Computed values

We ran r²SCAN+rVV10 on KTcO$_{3}$ (Pm-3m, #221) and found that its largest atomic magnetic moment is 0.69 μB, its magnetic polarization J is 0.00 T, its unsigned degree of spin polarisation at E$_{F}$ is 0.00 % and its min(E$_{non}$-FM) − E$_{FM}$ is -29 meV per magnetic atom.
When CuAl2-type FeSn$_{2}$ is calculated with r2SCAN, the largest atomic magnetic moment is 2.50 μB, the magnetic polarization J is 0.00 T, the unsigned degree of spin polarisation at E$_{F}$ is 0.00 % and the min(E$_{non}$-FM) − E$_{FM}$ is -63.4 meV per magnetic atom. When it is measured, the ordered moment is 1.6 μB (tetragonal, for Fe, neutron diffraction).
When Ni2(PO4)F (P21/c) is calculated with r²SCAN+U, the largest atomic magnetic moment is 1.73 μB, the magnetic polarization J is 0.00 T and the min(E$_{non}$-FM) − E$_{FM}$ is -6.5 meV per magnetic atom.
We ran r2SCAN on Ca$_{4}$Ir$_{6}$O$_{19}$ (I23, #197) and found that its largest atomic magnetic moment is 0.64 μB, its magnetic polarization J is 0.00 T, its unsigned degree of spin polarisation at E$_{F}$ is 0.00 % and its min(E$_{non}$-FM) − E$_{FM}$ is -31 meV per magnetic atom.
We ran r2SCAN on Zr4N3 (Pm-3m) (remark: the magnetic order is undecided) and found that its largest atomic magnetic moment is 0.09 μB, its magnetic polarization J is 0.09 T, its unsigned degree of spin polarisation at E$_{F}$ is 4 % and its min(E$_{non}$-FM) − E$_{FM}$ is 1 meV per magnetic atom.
When Li$_{6}$BiTe$_{2}$ (P-3m1, #164) is calculated with r²SCAN+D4, the largest atomic magnetic moment is 0.08 μB, the magnetic polarization J is 0.01 T and the unsigned degree of spin polarisation at E$_{F}$ is 14 %.
We ran r2SCAN on FeNiBe2 (P4/mmm) and found that its largest atomic magnetic moment is 2.37 μB, its magnetic polarization J is 0.68 T, its unsigned degree of spin polarisation at E$_{F}$ is 39 % and its min(E$_{non}$-FM) − E$_{FM}$ is 34 meV per magnetic atom.
When V2O4F (C2/m) is calculated with r²SCAN+U+rVV10 (remark: the magnetic order is undecided), the largest atomic magnetic moment is 0.67 μB and the min(E$_{non}$-FM) − E$_{FM}$ is -0.1 meV per magnetic atom.